Simulation summary

Ba3PbW2O6F8 [P1] by PET-OMat-S (machine-learned potential) -> compression modulus 42 GPa